| formula | space group | method | remark | mixing enthalpy with respect to I4/mmm ZrPt₈ and I4/mmm ZrPd₈ [meV atom⁻¹] |
|---|---|---|---|---|
| Pt₄Pd₄Zr | Cm | AM05 | doubtful: it includes the strain energy of another functional's geometry | -19.41 |